At the HSE level, Mg2BeO3 [#15] shows a calculated band gap of 5.8 eV. At the HSE06+D3 level, RbCaAs [#129] shows a calculated band gap of 2.3 eV. At the r²SCAN level, Ba4Th3O10 [#61] shows a calculated band gap of 4.2 eV. At the HSE level, ordered Ge0.125Si0.875 [#166] shows a calculated band gap of 1.0 eV. At the r2SCAN+rVV10 level, TlAgCd2Se4 [Pmn21] shows a calculated band gap of 0.2 eV. According to HSE, tetragonal scheelite BiVO4 has a calculated band gap of 3.3 eV. According to HSE, Ca6ZnMnZr8O24 [#146] has a calculated band gap of 4.8 eV. At the r2SCANh level, Ga16AlSn7O39F [Pm] shows a calculated band gap of 3.9 eV. According to r2SCANh, Zn13InAsS13 [R3] has a calculated band gap of 2.6 eV. According to HSE, Lu2Ni2O7 [#227] has a calculated band gap of 1.9 eV. At the r2SCANh level, Mg15HfBeSi15As24P8 [P1] shows a calculated band gap of 2.1 eV. According to HSE, Ba4CaZnSe2O12 [#166] has a calculated band gap of 2.5 eV. According to HSE, Ca5Cu2Ga2As4S2 [#166] has a calculated band gap of 0.5 eV. According to HSE, TlScSiSeS3 [P21] has a calculated band gap of 3.0 eV. According to DD-r2SCANH with spin-orbit coupling, Li3Cd2SbO6 [#12] has a calculated band gap of 4.8 eV. At the HSE level, Be3SeS2 [#31] shows a calculated band gap of 3.0 eV.